Simulation summary

Within G₀W₀@r2SCAN, AuSbP$_{2}$F$_{12}$ (space group Cmce, no. 64) (start: r²SCAN) is found to have a least direct gap by G0W0 from r2SCAN of 7.84 eV and an excess of the least direct gap over the band gap by G0W0 from r2SCAN of 0.00 eV.